DFT results

BaAg2SiTe2S2 (space group C2) | r²SCAN+rVV10 | hydrostatic pressure coefficient of the energy gap -39.5 meV/GPa | calculated band gap volume deformation potential 1.14 eV | calculated derivative of the smallest direct gap with respect to ln V 1.14 eV | B 28.9 GPa